We ran r²SCAN on Ni2CuAl [Pmmm, no. 47] and found that its density is 7.664 g/cm³, its mean distance to the nearest neighbour is 2.460 Å, its lattice constant a is 2.708 Å, its lattice constant b is 3.143 Å, its lattice constant c is 5.293 Å and its shortest distance from Ni to another atom is 2.460 Å. When Zr2AsPTeSe [Cm, no. 8] is calculated with r²SCAN, the density is 6.454 g/cm³, the mean distance to the nearest neighbour is 2.698 Å, the mean distance from As to its 6 nearest neighbours is 2.773 Å and the mean distance from P to its 6 nearest neighbours is 2.724 Å. We ran HSE on HgZnTe2 [P3m1] and found that its density is 6.727 g/cm³, its mean distance to the nearest neighbour is 2.726 Å, its lattice constant a is 4.483 Å, its lattice constant c is 14.78 Å and its mean distance from the Te site to its 4 nearest neighbours is 2.756 Å. When In4Ga2NPSb4 [Pmm2] is calculated with r²SCAN, the density is 5.706 g/cm³, the mean distance to the nearest neighbour is 2.453 Å, the lattice constant a is 4.192 Å, the lattice constant b is 13.03 Å, the lattice constant c is 6.023 Å and the mean distance from In to its nearest neighbour is 2.356 Å. When V2W [C2/m, no. 12] is calculated with GGA-PBEsol, the density is 11.43 g/cm³, the mean distance to the nearest neighbour is 2.576 Å, the lattice constant a is 9.601 Å, the lattice constant b is 3.032 Å, the lattice constant c is 6.040 Å and the β of the conventional cell is 109.2 °. When ScHfTi2P2 [I4mm] is calculated with r²SCAN, the density is 6.488 g/cm³, the mean distance to the nearest neighbour is 2.645 Å, the lattice constant a is 3.689 Å, the lattice constant c is 14.34 Å and the mean distance from the Hf site to its 5 nearest neighbours is 2.706 Å. We ran GGA-PBEsol on Ta3TiN2 [P3m1, no. 156] and found that its density is 13.27 g/cm³, its mean distance to the nearest neighbour is 2.134 Å, its lattice constant a is 3.050 Å, its lattice constant c is 9.614 Å and its mean distance from the Ti site to its 3 nearest neighbours is 2.095 Å. When NbPt [P4/nmm] is calculated with r²SCAN, the density is 14.45 g/cm³, the mean distance to the nearest neighbour is 2.811 Å, the lattice constant a is 2.811 Å, the lattice constant c is 8.378 Å and the mean distance from the Nb site to its 12 nearest neighbours is 2.886 Å.